{"formula": "CaLa2SiN", "sg": "P4/mmm", "xc": "DFT-PBEsol", "elastic constant C33 [GPa]": 137.1, "elastic constant C44 [GPa]": 45.93, "Poisson's ratio (Hill average)": 0.239, "longitudinal speed of sound in a polycrystal [km/s]": 5.223, "transverse speed of sound in a polycrystal [km/s]": 3.060, "elastic Debye temperature [K]": 353.6}
{"formula": "La2B2O4SeS", "sg": "#8", "xc": "r²SCAN+D3(BJ)", "remark": "doubtful: it includes the strain energy of another functional's geometry", "energy of formation [eV per atom]": -2.8}
{"formula": "TiRh2Sn", "sg": "#139", "xc": "AM05", "density of states within about 0.2 eV of the Fermi level [states/eV per atom]": 0.590, "mean Fermi velocity [10⁵ m/s]": 2.466}
{"formula": "Cd2Zn4SOTe4", "sg": "#5", "xc": "DFT-PBEsol", "volume [Å³ per atom]": 25}
{"formula": "AgHg2InS4", "sg": "#121", "case": "uniaxial strain ε = +1% along [001]", "xc": "DFT-HSE06", "volume [Å³ per atom]": 25}
{"formula": "Na3F2Cl", "sg": "#164", "xc": "DFT-PBEsol", "volume [Å³ per atom]": 15}
{"formula": "GaAlB2N4", "sg": "#38", "case": "(001) plane strained biaxially by +1.6%", "xc": "DFT-HSE06", "calculated smallest direct gap [eV]": 4.354}
{"formula": "ZnInAlSeTe3", "sg": "#1", "xc": "SevenNet-l3i5 (machine-learned potential)", "remark": "without LO-TO splitting", "top optical phonon [cm⁻¹]": 317}
{"formula": "La3Zn3SiGe2", "sg": "#155", "xc": "DFT-PBEsol", "volume [Å³ per atom]": 22}
{"formula": "PtAl", "sg": "#129", "xc": "OFR2", "density of states within about 0.4 eV of the Fermi level [states/eV per atom]": 0.276}
{"formula": "MoSe3", "sg": "#74", "xc": "DFT-HSE06", "lowest optical phonon at the zone centre (negative if imaginary) [cm⁻¹]": -93.81}
{"formula": "MgZn5O6", "sg": "#164", "xc": "rigid-ion Morse (force field)", "lowest optical phonon at the zone centre (negative if imaginary) [cm⁻¹]": 81.71}
{"formula": "CuPbGeAs3", "sg": "#1", "xc": "HISS", "volume [Å³ per atom]": 24}
{"formula": "BeTe", "sg": "F-43m", "xc": "DFT-HSE06", "remark": "doubtful: it includes the strain energy of another functional's geometry", "energy of formation [eV per atom]": -0.5}
{"formula": "HfTa2Mo", "sg": "#123", "xc": "PET-MAD-S 1.6 (machine-learned potential)", "elastic constant C44 [GPa]": 78.22, "Poisson's ratio (Hill average)": 0.294, "longitudinal speed of sound in a polycrystal [km/s]": 4.007, "transverse speed of sound in a polycrystal [km/s]": 2.164, "elastic Debye temperature [K]": 272.3}
{"formula": "LaYO3", "sg": "P21/m", "xc": "DFT-PBEsol", "density [g/cm³]": 6.290, "mean distance to the nearest neighbour [Å]": 2.273, "lattice constant a [Å]": 5.858, "lattice constant b [Å]": 3.757, "lattice constant c [Å]": 6.618, "β of the conventional cell [°]": 90.66}